HfTaNbN3 (P3m1), neutral Hf vacancy (site 1 of 2), 48-atom cell / SOGGA / electronic DOS in a window of about ±0.4 eV centered on the Fermi energy 0.253 states/eV per atom